| formula | space group | method | magnetic moment per atom [μB per atom] |
|---|---|---|---|
| Ti₁₀O₁₃N₃ | Cm, No. 8 | r2SCAN | 0.00 |